1. fluorine incorporated in place of oxygen in an amorphous InGaZnO4 network quenched at 3 kelvin per picosecond, charge -1, as a fluoride ion, with two electrons trapped near it, with F bonded to Ga at 2.15 Å, In at 2.34 Å, In at 2.35 Å: DFT-r2SCAN (remark: a learned potential made the glass) wavenumber of the highest harmonic normal mode of the defect in a frozen host 287 cm⁻¹, Bader charge on that F atom -0.82 e